Simulation summary

GaInZnO4 [R3m, #160], phosphorus-for-gallium substitution, modeled as ordered, charge state q = +2
functional: hybrid DFT (HSE06)
remark: its small supercell probably lowers the symmetry
distance from P to O (the 3 nearest O): 1.60 Å
stretching force constant between P and O (the 3 nearest O): 18.0 eV/Å²
distance from P to O (the 4th nearest O): 1.74 Å
stretching force constant between P and O (the 4th nearest O): 1.8 eV/Å²
distance from P to O (the 5th nearest O): 1.80 Å
stretching force constant between P and O (the 5th nearest O): -0.5 eV/Å²

alpha-Al2O3 [R-3c], P on Al's site, charge +2
functional: DFT (r2SCAN)
distance from P to O (the 3 nearest O): 1.68 Å
stretching force constant between P and O (the 3 nearest O): 8.2 eV/Å²
distance from P to O (the 4th to 6th nearest O): 1.81 Å
stretching force constant between P and O (the 4th to 6th nearest O): 0.3 eV/Å²